First-principles data

NV⁻ in diamond with back Si+Si+Si at (+2, +2, +2)% strain by our DFT code (PBE) -> zero-phonon line (ZPL) 1.131 eV, total HR factor (S) 1.55, Stark-effect dipole Δp_z 3.00 D
OV⁰ in 3C-SiC at (+1.8, +1.8, 0)% strain by ΔSCF r²SCAN -> zero-phonon line (ZPL) 1.006 eV
hBN with C on B(0,1) N(-1,-1) at (−0.5, −0.5)% strain by ΔSCF with r²SCAN (spin-purified singlet) -> zero-phonon line (ZPL) 2.592 eV
OV⁰ in 3C-SiC at (+2, +2, −2)% strain by VASP (PBE, k-mesh) -> zero-phonon line (ZPL) 0.8835 eV, total HR factor (S) 0.893, Stark-effect dipole Δp_z -1.08 D